When YMo2Al4 in I4/mmm is calculated with LDA, the mean density of states in a window of roughly ±0.2 eV centred on EF is 0.498 states/eV per atom.

When Cu2Au in Immm, no. 71 is calculated with PET-OMAD-S (machine-learned potential), the modulus of rigidity (Hill average) is 39.79 GPa, the Hill-averaged Young's modulus is 109.9 GPa, the polycrystalline Poisson's ratio ν (Hill average) is 0.381, the polycrystalline longitudinal sound velocity is 3.916 km/s, the polycrystalline transverse sound velocity is 1.717 km/s and the Debye temperature derived from elastic moduli is 243.7 K.

We ran r2SCAN on Pt2IrCo2Gd in Imma, no. 74 and found that its mean density of states in a window of roughly ±0.4 eV centred on EF is 0.806 states/eV per atom, its spin polarization ratio near the Fermi energy is -39.05 % and its highest spin magnetic moment among all atomic sites is 6.970 Bohr magnetons.

When SnIn2CaO6 in R3, no. 146 is calculated with LDA, the E_form is -2.24 eV/atom.

When CdMgCs2As2 in P-4m2, no. 115 is calculated with PET-MAD-S 1.6 (machine-learned potential), the volume per atom is 31.2 A^3/atom.

We ran PBEsol on MgAg2GeS4 in P-42m and found that its conduction-band effective mass is 0.30 mₑ.

We ran PBEsol on Tl3AsSe3 in R3m (at 0.5 GPa) (remark: without LO-TO splitting) and found that its highest-frequency Γ mode without LO–TO splitting is 233 cm^-1.

When thortveitite-type Sc2Ge2O7 in C2/m is calculated with r2SCAN+D3(BJ) (remark: without LO-TO splitting), the highest-frequency Γ mode without LO–TO splitting is 1039 cm^-1.

We ran EV93 on Ni2ZrMg in Fm-3m, no. 225 (under +0.75% shear between [001] and [110]) and found that its mean density of states in a window of roughly ±0.2 eV centred on EF is 0.745 states/eV per atom and its average Fermi velocity is 4.416 10⁵ m/s.

We ran r2SCAN+D3(BJ) on Ti2TaS5Se in P3m1, no. 156 and found that its E_form is -1.33 eV/atom.

When Al4Pt5AgLa2 in Cmmm, no. 65 is calculated with PET-OMat-S (machine-learned potential), the E_form is -0.97 eV/atom.

We ran DD-r2SCANH on HfAuGa in F-43m and found that its calculated Eg is 0.88 eV.

When MnS2 in R-3m, no. 166 (+3.6% equibiaxial strain in (0001)) is calculated with r2SCAN, the net magnetic moment μ is 1.00 μB/atom.

When Al2Cu2S3Te in C2, no. 5 (+0.75% equibiaxial strain in (100)) is calculated with PBEsol, the lowest optical phonon frequency at Γ (imaginary shown as negative) is 69.38 cm^-1.

When cubic CsCdCl3 in Pm-3m (+1.5% biaxial strain in the (001) plane) is calculated with BLYP, the lowest optical phonon frequency at Γ (imaginary shown as negative) is 36.65 cm^-1.

We ran HSE06@PBE on GaB2N2P in I-4m2, no. 119 and found that its calculated Eg is 1.82 eV.

We ran HSE06 on PbTa3 in Cmcm, no. 63 and found that its calculated Eg is 0.00 eV. In the lab, PbTa3 (Pm-3n) shows a band gap of 0 eV (a metal, no gap).

When AgNi4Nd in F-43m, no. 216 is calculated with PBEsol (remark: doubtful), the lattice parameter a is 6.917 angstrom.

We ran PET-MAD-S 1.6 (machine-learned potential) on Sr2AlVO6 in Fm-3m and found that its volume per atom is 10.9 A^3/atom.

We ran LDA on AuCu3Zn4 in P4/mmm and found that its mean density of states in a window of roughly ±0.2 eV centred on EF is 0.252 states/eV per atom.

We ran PBEsol on Rh2CuAl9 in P-3m1 and found that its mean density of states in a window of roughly ±0.4 eV centred on EF is 0.429 states/eV per atom.

We ran LDA on CaSr5O6 in C2/m, no. 12 (remark: doubtful) and found that its conduction-band effective mass is 0.51 mₑ.

We ran r2SCAN+rVV10 on Ba2CdF6 in Immm and found that its E_form is -3.60 eV/atom.

We ran PBEsol on InAuHf in F-43m, no. 216 (-1% equibiaxial strain in (001)) and found that its total energy per atom referenced to zero strain is 2.653 meV/atom and its average in-plane stress (σxx + σyy)/2 (tensile > 0) is -1.873 GPa.

We ran MS0 on Zr4CP3 in Pm-3m, no. 221 and found that its mean density of states in a window of roughly ±0.4 eV centred on EF is 0.374 states/eV per atom.

When Zn2CuZr3 in P4/mmm, no. 123 is calculated with MACE-MPA-0 (machine-learned potential), the lowest optical phonon frequency at Γ (imaginary shown as negative) is 86.70 cm^-1.

When AgCuCa10 in I4/mmm, no. 139 is calculated with PET-OMat-S (machine-learned potential), the volume per atom is 35.8 A^3/atom.

We ran PBEsol on Zn6AuPdIr4 in I4/mmm, no. 139 (under uniaxial strain of -1% in the [001] direction) and found that its volume per atom is 13.7 A^3/atom.

When ZrSiC2 in P63mc is calculated with LDA, the volume per atom is 12.9 A^3/atom.

We ran r2SCAN on CuAlSSe in I212121 and found that its lowest optical phonon frequency at Γ (imaginary shown as negative) is 66.45 cm^-1, its directionally averaged lattice thermal conductivity κL at 300 K is 5.572 W/m·K and its average lattice thermal conductivity of the isotopically pure crystal at 300 K is 5.612 W/m·K.

We ran LDA on SnZnP2 in P-4m2, no. 115 (external pressure of 8 GPa) and found that its calculated Eg is 0.68 eV. Experiment gives SnZnP2 (I-42d) at ambient pressure a band gap of 1.45 eV (298 K).

When BaLaCuS4 in I4mm is calculated with r2SCAN (remark: without LO-TO splitting), the highest-frequency Γ mode without LO–TO splitting is 300 cm^-1.